Calculated properties

1. Rb₂LuScS₄ (space group P2/m, monoclinic): DFT-PBEsol lowest Γ-point phonon frequency excluding acoustic modes (imaginary reported as negative) 65.48 cm^-1, average high-frequency dielectric constant 5.527, static refractive index n(0) averaged over directions 2.351